DFT results

Calculations on one impact of a neutral 14.3 eV Xe atom on clean Pt(111) (incident at 45° from the normal, on a line that passes 1.59 Å from Pt at the top and 1.69 Å from Pt at the top, slab at 0 K, depths below the host's highest atom, negative above it) with r2SCAN molecular dynamics (remark: one trajectory, not a mean) yield a kinetic energy of the slab (at 83.9 fs) of 0.88 eV, a kinetic energy of the slab (at 91.2 fs) of 1.90 eV, a kinetic energy of the slab (at 130.7 fs) of 2.91 eV, a kinetic energy of the slab (at 168.8 fs) of 2.71 eV, a kinetic energy of the slab (at 224.5 fs) of 1.80 eV and a kinetic energy of the slab (at 261.6 fs) of 1.90 eV.